{"compound": "4H-SiC", "system": "B(Si), 4H, hex. Si site, net charge -1, 1E+20 defects/cc, excl. free-carrier scattering", "method": "PBEsol (partly with r2SCAN force constants) + T-matrix and Boltzmann transport", "remark": "the same calculation in r2SCAN missed its lab check on dopants that give free carriers; the defect's scattering is probably a little low", "average phonon-defect scattering rate at 2 THz [ns⁻¹]": 0.037, "average phonon-defect scattering rate at 3 THz [ns⁻¹]": 0.18, "average phonon-defect scattering rate at 4 THz [ns⁻¹]": 0.55, "average phonon-defect scattering rate at 6 THz [ns⁻¹]": 2.9, "average phonon-defect scattering rate at 8 THz [ns⁻¹]": 16, "average phonon-defect scattering rate at 12 THz [ns⁻¹]": 86}
{"compound": "alpha-Al2O3", "space_group": "R-3c", "system": "Si on Al's site, charge +1, no free-carrier scattering, 1e20 defects/cm³", "method": "r2SCAN + T-matrix and Boltzmann transport", "remark": "this method missed its lab check on dopants that give free carriers; the defect's scattering is probably a little low", "average phonon-defect scattering rate at 2 THz [ns⁻¹]": 0.019, "average phonon-defect scattering rate at 3 THz [ns⁻¹]": 0.13, "average phonon-defect scattering rate at 4 THz [ns⁻¹]": 0.57, "average phonon-defect scattering rate at 6 THz [ns⁻¹]": 7.7, "average phonon-defect scattering rate at 8 THz [ns⁻¹]": 32, "average phonon-defect scattering rate at 12 THz [ns⁻¹]": 55}
{"compound": "ZnInGaO4", "space_group": "R3m", "system": "W(In), ordered host, 1×10²⁰ defects per cm³ in charge state +3, excluding free-carrier scattering", "method": "r2SCAN + T-matrix and Boltzmann transport", "remark": "this method missed its lab check on dopants that give free carriers; the defect's scattering is probably a little low; the change in the bonds probably reaches beyond the atoms calculated; the real, disordered material conducts heat much less well", "average phonon-defect scattering rate at 0.5 THz [ns⁻¹]": 0.14, "average phonon-defect scattering rate at 1 THz [ns⁻¹]": 2.1, "average phonon-defect scattering rate at 1.5 THz [ns⁻¹]": 62, "average phonon-defect scattering rate at 2 THz [ns⁻¹]": 160, "average phonon-defect scattering rate at 3 THz [ns⁻¹]": 98, "average phonon-defect scattering rate at 4 THz [ns⁻¹]": 140}
{"compound": "beta-Ga2O3", "space_group": "C2/m", "system": "As on O's site, threefold (two tetrahedral Ga neighbors) O site, charge +1, no free-carrier scattering, 1e20 defects/cm³", "method": "HSE06 (partly with r2SCAN force constants) + T-matrix and Boltzmann transport", "remark": "the same calculation in r2SCAN missed its lab check on dopants that give free carriers; the defect's scattering is probably a little low", "average phonon-defect scattering rate at 1.5 THz [ns⁻¹]": 5.2, "average phonon-defect scattering rate at 2 THz [ns⁻¹]": 99, "average phonon-defect scattering rate at 3 THz [ns⁻¹]": 120, "average phonon-defect scattering rate at 4 THz [ns⁻¹]": 130, "average phonon-defect scattering rate at 6 THz [ns⁻¹]": 110}
{"compound": "diamond cubic Si", "space_group": "Fd-3m", "system": "N on Si's site, charge -1, N relaxed off the site, no free-carrier scattering, 1e20 defects/cm³", "method": "r2SCAN + T-matrix and Boltzmann transport", "remark": "this method missed its lab check on dopants that give free carriers", "average phonon-defect scattering rate at 1 THz [ns⁻¹]": 0.39, "average phonon-defect scattering rate at 1.5 THz [ns⁻¹]": 2.5, "average phonon-defect scattering rate at 2 THz [ns⁻¹]": 13, "average phonon-defect scattering rate at 3 THz [ns⁻¹]": 200, "average phonon-defect scattering rate at 4 THz [ns⁻¹]": 90, "average phonon-defect scattering rate at 6 THz [ns⁻¹]": 130}
{"compound": "C", "space_group": "Fd-3m", "system": "Ti(C), neutral, defect concentration 1 × 10²⁰ cm⁻³", "method": "PBEsol (partly with r2SCAN force constants) + T-matrix and Boltzmann transport", "remark": "the same calculation in r2SCAN missed its lab check; from a small supercell, whose images affect the defect strongly", "average phonon-defect scattering rate at 4 THz [ns⁻¹]": 0.98, "average phonon-defect scattering rate at 6 THz [ns⁻¹]": 10, "average phonon-defect scattering rate at 8 THz [ns⁻¹]": 250, "average phonon-defect scattering rate at 12 THz [ns⁻¹]": 140, "average phonon-defect scattering rate at 16 THz [ns⁻¹]": 150, "average phonon-defect scattering rate at 24 THz [ns⁻¹]": 130}
{"compound": "InP", "system": "Ti(In), 1E20 defects/cc, defect charge +1, free-carrier scattering off", "method": "PBEsol (partly with r2SCAN force constants) + T-matrix and Boltzmann transport", "remark": "the same calculation in r2SCAN missed its lab check on dopants that give free carriers; the defect's scattering is probably a little low", "average phonon-defect scattering rate at 0.5 THz [ns⁻¹]": 0.10, "average phonon-defect scattering rate at 1 THz [ns⁻¹]": 2.9, "average phonon-defect scattering rate at 1.5 THz [ns⁻¹]": 27, "average phonon-defect scattering rate at 2 THz [ns⁻¹]": 54, "average phonon-defect scattering rate at 3 THz [ns⁻¹]": 78}
{"compound": "MgO", "system": "B(Mg), neutral, off-center B, 1 unpaired electron, defect concentration 1×10²⁰ cm⁻³", "method": "r2SCAN + T-matrix and Boltzmann transport", "remark": "this method missed its lab check; leaves out scattering by the defect's spin or reorientation", "average phonon-defect scattering rate at 2 THz [ns⁻¹]": 0.51, "average phonon-defect scattering rate at 3 THz [ns⁻¹]": 2.7, "average phonon-defect scattering rate at 4 THz [ns⁻¹]": 9.3, "average phonon-defect scattering rate at 6 THz [ns⁻¹]": 100, "average phonon-defect scattering rate at 8 THz [ns⁻¹]": 150, "average phonon-defect scattering rate at 12 THz [ns⁻¹]": 190}
{"compound": "wurtzite AlN", "space_group": "P63mc", "system": "B on Al's site, neutral, 1e20 defects/cm³", "method": "HSE06 (partly with r2SCAN force constants) + T-matrix and Boltzmann transport", "remark": "the same calculation in r2SCAN missed its lab check", "average phonon-defect scattering rate at 2 THz [ns⁻¹]": 0.076, "average phonon-defect scattering rate at 3 THz [ns⁻¹]": 0.44, "average phonon-defect scattering rate at 4 THz [ns⁻¹]": 1.6, "average phonon-defect scattering rate at 6 THz [ns⁻¹]": 9.6, "average phonon-defect scattering rate at 8 THz [ns⁻¹]": 53, "average phonon-defect scattering rate at 12 THz [ns⁻¹]": 110}